First-principles data

monoclinic Ba4YNp3O12 (C2/m, #12) | r2SCAN+U | net magnetic moment: 0.00 μB per atom
Y2FeSbO7 (Imma) | r2SCAN+U | net magnetic moment: 0.00 μB per atom
tetragonal Na2CaFeO4 (I-4, #82) | r2SCAN+U | net magnetic moment: 0.00 μB per atom
hexagonal GdPdSb (P63mc, #186) | r²SCAN | net magnetic moment: 0.00 μB per atom
cubic K4CuNi3F12 (Im-3m, #229) | r2SCAN+U | net magnetic moment: 0.05 μB per atom
cubic Cu3Zn3Te2O12 (I213, #199) | r2SCAN+U | net magnetic moment: 0.00 μB per atom
tetragonal BiMnRuO6 (P42nm, #102) | r2SCAN+U | net magnetic moment: 0.22 μB per atom
monoclinic RbPuV2O8 (C2/m, #12) | r2SCAN+U | net magnetic moment: 0.25 μB per atom
Ni2ZrTe3 (P21/m) | r2SCAN+rVV10 | net magnetic moment: 0.13 μB per atom
rhombohedral CoPt2Al4 (R-3m, #166) | r²SCAN | net magnetic moment: 0.00 μB per atom
orthorhombic ZrTiCo11 (Imm2, #44) | r²SCAN | net magnetic moment: 1.36 μB per atom
cubic Ti6ZnIn (Pm-3, #200) | r²SCAN | net magnetic moment: 0.00 μB per atom